According to r²SCAN+rVV10, Au_Cu in Al₅CuIr₄ in P4/mmm (1 in every 4 substituted) has a mean density of states in a window of roughly ±0.4 eV centred on EF of 0.220 states/eV per atom.